DFT results

## Ag₃V (Pm3̄m, #221)
MACE-MPA-0 (machine-learned potential) results
enthalpy of formation: 0.37 eV/atom

## ZnCuSe₂ (R3m, #160), +2% (0001) biaxial strain, out-of-plane dimension fixed
LAK results
D(E) averaged from about 0.2 eV below to about 0.2 eV above EF: 0.527 states/eV per atom
average Fermi velocity: 4.177 10⁵ m/s

## Mg₃Li₂As₂Te (P4/mmm, #123)
PET-OMAD-S (machine-learned potential) results
arithmetic mean of the Voigt and Reuss shear moduli: 22.99 GPa
Young's modulus E in the Hill approximation: 59.41 GPa
elastic stiffness c11: 90.14 GPa
elastic stiffness c12: 46.04 GPa
elastic stiffness c13: 25.98 GPa
elastic stiffness c33: 64.95 GPa

## V₃Ba₄NaO₁₂ (Im3̄m, #229)
r2SCAN results
theoretical E_CBM − E_VBM over the mesh k-points only (may exceed the true Eg, taken as 0 if below 0.1 eV): 1.60 eV

## Al₃P₂As (P3m1, #156), (0001)-plane biaxial strain: -1.6%
PW91 results
total energy per atom referenced to zero strain: 6.207 meV per atom
avg. in-plane stress (+ = tension): -2.924 GPa

## Ni₃Si (Pm3̄m, #221)
PBE results
average Fermi velocity: 1.618 10⁵ m/s
arithmetic mean of the Voigt and Reuss shear moduli: 105.0 GPa
Young's modulus E in the Hill approximation: 270.3 GPa
elastic stiffness c11: 313.5 GPa
elastic stiffness c12: 161.2 GPa
elastic stiffness c44: 130.1 GPa
experiment: Young's modulus 139.3 GPa

## RuCdP₂ (R3m, #160)
PBE results
average Fermi velocity: 3.538 10⁵ m/s

## TaScB₂ (Pmn2₁, #31), (010)-plane biaxial strain: +1.5%
PBEsol results
D(E) averaged from about 0.2 eV below to about 0.2 eV above EF: 0.526 states/eV per atom
total energy per atom referenced to zero strain: 7.509 meV per atom
avg. in-plane stress (+ = tension): 6.705 GPa

## ordered InSe₀.₅S₀.₅, nanosheet
PBE results
remark: doubtful
ionisation energy: 6.25 eV

## Mn5SbO12 (C2/m), +3.6% biaxial strain in the (001) plane
LDA+U results
magnetic moment per atom: 0.89 μB per atom

## TeBr2 (P42/mnm), at 2 GPa
HSE06 results
theoretical Eg (direct): 1.464 eV

## NiReS4 (P2/m)
PET-OMat-S (machine-learned potential) results
remark: doubtful: it relaxed to a cell whose proportions differ from the given one's by over 8%
arithmetic mean of the Voigt and Reuss shear moduli: 56.24 GPa
Young's modulus E in the Hill approximation: 146.2 GPa

## LiInO (P4/mmm, #123), +1.5% (001) biaxial strain, out-of-plane dimension fixed
r2SCAN results
lowest optical-branch frequency at the BZ center (negative for an imaginary mode): 80.37 1/cm

## RuRh2CoAl4 (P4mm), -2.25% biaxial strain in the (001) plane
PBEsol results
D(E) averaged from about 0.2 eV below to about 0.2 eV above EF: 0.282 states/eV per atom
total energy per atom referenced to zero strain: 16.36 meV per atom
avg. in-plane stress (+ = tension): -9.363 GPa

## GaCu₂ScO₄ (P312, #149)
MACE-MPA-0 (machine-learned potential) results
aggregate shear-wave velocity VS: 3.027 km s⁻¹
elastic-constant Debye temperature TD: 438.0 K

## InGa₂SbBi₂ (P3m1, #156), (0001)-plane biaxial strain: -0.75%
r2SCAN results
out-of-plane strain normal to (0001): 0.424 %

## TiSiO4 (P2), +0.8% uniaxial strain along [010]
PBEsol results
cell parameter a: 5.825 angstrom
cell parameter along the b axis: 5.373 angstrom
unit-cell parameter c: 9.227 angstrom
mass density: 2.414 g/cm^3
average nearest-neighbor distance: 1.676 angstrom
shortest O–X distance (X in the first shell): 1.625 angstrom

## Mo2CoNiP2 (P-62m), at 4.5 GPa
PBE results
D(E) averaged from about 0.4 eV below to about 0.4 eV above EF: 0.621 states/eV per atom

## Zr₂Y₂O₇ pyrochlore, (001)-plane biaxial strain: -2.4%
PBE0@PBE results
theoretical Eg (direct): 5.175 eV

## Li₃PS₄ (I4̄2m, #121), +1.5% (110) biaxial strain, out-of-plane dimension fixed
MACE-MPA-0 (machine-learned potential) results
total energy per atom referenced to zero strain: 1.792 meV per atom
avg. in-plane stress (+ = tension): 0.931 GPa

## Ag3Cu2NiSn2 (Amm2), -0.75% biaxial strain in the (010) plane
PBEsol results
remark: doubtful
d_max from Cu to its first coordination shell: 3.100 angstrom

## Li2AsBiO6 (R3)
AM05 results
enthalpy of formation: -1.30 eV/atom

## TlCl (Fm-3m)
GW (G₀W₀@PBE) results
theoretical Eg (direct): 3.955 eV
experiment: TlCl (Pm-3m): smallest direct gap 3.42 eV

## SnZr₂SrBa₂O₉ (P3m1, #156), (0001)-plane biaxial strain: +1%
PBE results
theoretical Eg (direct): 3.966 eV